{"compound": "ZrTaC2", "space_group": "R-3m, #166", "method": "DFT-PBE", "cell volume per atom [Å^3/atom]": 12.0}
{"compound": "Pb2NbZrO6", "space_group": "P4/mmm, #123", "system": "under biaxial strain of +1% in the (001) plane", "method": "DFT-PBE", "lattice strain Δd/d_0 of the (001) planes [%]": -0.702}
{"compound": "WMoSe2Te2", "space_group": "Imm2, #44", "system": "+3% uniaxial strain parallel to [001]", "method": "PBE+D3(BJ)", "lattice parameter a [Å]": 3.373, "cell parameter along the b axis [Å]": 26.60, "lattice parameter c [Å]": 6.018, "calculated density [g/cm³]": 8.524, "average nearest-neighbor distance ⟨d_NN⟩ [Å]": 2.600, "shortest center-to-vertex distance in the W coordination polyhedron [Å]": 2.544}
{"compound": "RuNiAl2", "space_group": "Cmmm, #65", "system": "67% unlike-species pairs, P4/mmm ordering", "method": "vdW-DF-cx", "density of electronic states g(E) within roughly 0.4 eV on either side of the Fermi level [states/eV per atom]": 0.263, "energy relative to the ordered Cmmm structure [meV/atom]": -10.26}